Crystal & Symmetry & Case & Functional & Remark & Result \\
\hline
Nb₅Ta₂ & No. 166 & - & GGA-PBEsol & - & DOS near EF (about ±0.2 eV) 1.401 states/eV per atom; arithmetic mean of the Voigt and Reuss shear moduli 42.19 GPa; Young's modulus (Voigt–Reuss–Hill average) 117.8 GPa; elastic constant C11 241.6 GPa; elastic constant C12 159.9 GPa; elastic constant C13 165.3 GPa \\
PdAu3In & Cmcm & (110) surface, 8.0 Å film & HSE & - & DOS near EF (about ±0.2 eV) 0.304 states/eV per atom \\
Al₃Ir₂La & No. 63 & (110) surface plane, 12.3-Å-thick slab & N12 & - & DOS near EF (about ±0.2 eV) 0.594 states/eV per atom \\
AsCoHfZr & - & (100) thin film, thickness t ≈ 10 Å (ordered-cell indices), Sb substitution at the outermost As sites & HSE & - & DOS near EF (about ±0.2 eV) 0.539 states/eV per atom \\
GeHgSb₂ & No. 122 & - & r²SCAN & - & DOS near EF (about ±0.2 eV) 0.035 states/eV per atom \\
GdLa₂O₃ & No. 164 & (101̄0) surface plane, 9.2-Å-thick slab & HSEsol & - & DOS near EF (about ±0.2 eV) 0.258 states/eV per atom; spin polarization ratio near the Fermi energy 8.75 % \\
Sc5As4Se & Immm & (010) surface, 10.8 Å film & r²SCAN+SOC & - & DOS near EF (about ±0.2 eV) 0.235 states/eV per atom \\
Ba₆IrO₂ & No. 12 & (010) surface plane, 6.5-Å-thick slab & GGA-PBEsol & - & DOS near EF (about ±0.2 eV) 0.702 states/eV per atom \\
AlCuLaSi₂ & No. 119 & (100) surface plane, 6.1-Å-thick slab & WC & - & DOS near EF (about ±0.2 eV) 0.536 states/eV per atom \\
MnPd₂Sn & No. 225 & (110) surface plane, 4.5-Å-thick slab & GGA-PBEsol & - & DOS near EF (about ±0.2 eV) 0.594 states/eV per atom; spin polarization ratio near the Fermi energy -11.65 %; largest local magnetic moment (spin contribution) 4.107 μ_B \\
AsNV₂ & No. 194 & - & HSE & - & DOS near EF (about ±0.2 eV) 0.622 states/eV per atom \\
Au₂GaLaSn & No. 129 & (100) surface plane, 6.8-Å-thick slab & r²SCAN+SOC & - & DOS near EF (about ±0.2 eV) 0.641 states/eV per atom \\
TiV₃ & No. 129 & (100) surface plane, 6.0-Å-thick slab & LDA & - & DOS near EF (about ±0.2 eV) 1.719 states/eV per atom \\
Au₂Ga₂LaZn & No. 164 & (112̄0) surface plane, 6.6-Å-thick slab & HSE & - & DOS near EF (about ±0.2 eV) 0.560 states/eV per atom \\
SrCaPtAu & F-43m & (110) surface, 7.6 Å film & LDA & doubtful & DOS near EF (about ±0.2 eV) 0.385 states/eV per atom \\
AlCoFe₂ & No. 216 & (110) surface plane, 8.0-Å-thick slab & optB88-vdW & - & DOS near EF (about ±0.2 eV) 0.896 states/eV per atom; spin polarization ratio near the Fermi energy -45.36 %; largest local magnetic moment (spin contribution) 2.596 μ_B \\
Ga₂Pt₂ScZn₂ & No. 166 & - & LDA (VWN) & - & DOS near EF (about ±0.2 eV) 0.463 states/eV per atom \\
CaIn₂Pd₄ & No. 136 & (100) surface plane, 7.8-Å-thick slab & GGA-PBEsol & doubtful & DOS near EF (about ±0.2 eV) 0.484 states/eV per atom \\
Al₄MnPd₃ & No. 123 & (110) surface plane, 4.2-Å-thick slab & GGA-PBEsol & - & DOS near EF (about ±0.2 eV) 0.491 states/eV per atom; spin polarization ratio near the Fermi energy -11.57 %; largest local magnetic moment (spin contribution) 3.292 μ_B \\
Au₂Cu₈Ge & - & (100) thin film, thickness t ≈ 13 Å (ordered-cell indices), Pt substitution at the outermost Au sites & HSE & - & DOS near EF (about ±0.2 eV) 0.253 states/eV per atom \\
In₂Rh₂Sn & No. 127 & (100) surface plane, 10.6-Å-thick slab & GGA-PBEsol & - & DOS near EF (about ±0.2 eV) 0.616 states/eV per atom \\
InPt₅ & No. 12 & (010) surface plane, 8.5-Å-thick slab & HSEsol & - & DOS near EF (about ±0.2 eV) 0.688 states/eV per atom \\
Se₂Zr₃ & No. 139 & (100) surface plane, 5.5-Å-thick slab & GGA-PBEsol & doubtful & DOS near EF (about ±0.2 eV) 0.911 states/eV per atom \\
CoPt3 & P4/mmm & (110) surface, 7.7 Å film & mTASK & doubtful & DOS near EF (about ±0.2 eV) 0.811 states/eV per atom \\